Computed values

compound & case & method & remark & segregation energy from the same sort of site in bulk NiAl (negative if bound) (most stable site) [eV] \\
\hline
substitutional Si on the Ni site of the Σ9(221)[1$\bar{1}$0] symmetric tilt grain boundary in CsCl-type NiAl & 1.35 solute atoms per nm² & r²SCAN & not checked against measurements; a lower structure may exist & -1.77 \\